{"formula": "OH-terminated amorphous SiO2 (4.1 OH nm⁻²)", "case": "band of the O-H stretch of hydrogen-bonded OH bonded to Si (the higher in wavenumber of 2 such; one mode per cell) at the reacting site before the step O-H* + Hf(NEtMe)4 → O-Hf(NEtMe)3* + HNEtMe, 1.5 nm² per periodic cell", "xc": "PBEsol", "remark": "one small patch, and a learned potential made the glass", "mean length of the bonds involved in the stretch [angstrom]": 0.991}
{"formula": "clean β-Si3N4(0001) surface", "case": "band of the C-H stretch of CH3 bonded to N (the 2nd highest in wavenumber of 3 such; one mode per cell) at the reacting site after the step Hf(NEtMe)4 → Hf(NEtMe)3* + NEtMe*, 1.5 nm² per periodic cell", "xc": "rev-vdW-DF2", "remark": "the product may have lower forms", "mean length of the bonds involved in the stretch [angstrom]": 1.113}
{"formula": "a-Si2N2O with NH2, OH and NH surface densities of 1.7, 3.4 and 3.4 nm⁻²", "case": "band of the symmetric Si-N stretch of NH bonded to two Si (one mode per cell), 1.2 nm² per periodic cell", "xc": "r2SCAN+rVV10", "remark": "one small patch, and a learned potential made the glass", "mean length of the bonds involved in the stretch [angstrom]": 1.712, "Cartesian force constant of the bonded pair projected onto the bond axis [eV/Å²]": 20.2}
{"formula": "Si(100)-(2×1) surface made up of H–Si–Si–NH2 dimers with all NH2 groups on one side of the row", "case": "band of the antisymmetric N-H stretch of NH2 bonded to Si (4 modes per cell) at the reacting site before the step N-H* + MoO2Cl2 → N-MoO2Cl* + HCl, 1.2 nm² per periodic cell", "xc": "rev-vdW-DF2", "mean length of the bonds involved in the stretch [angstrom]": 1.024}